Calculated properties

Q: What does LAK on r2SCAN geometries give for an O atom (bonded to 1 In and 2 Ga; 2.89 Å from the defect) at an O vacancy (charge +2; the missing O was bonded to 2 In and 1 Ga; nearest metals In at 2.3 Å, Ga at 2.9 Å, In at 3.0 Å, Ga at 3.7 Å and Ga at 3.8 Å) in amorphous InGaZnO4 (remark: such values missed their lab check; a learned potential made the glass)?
A: The ¹⁷O quadrupole coupling constant (C_Q) is 4.33 MHz.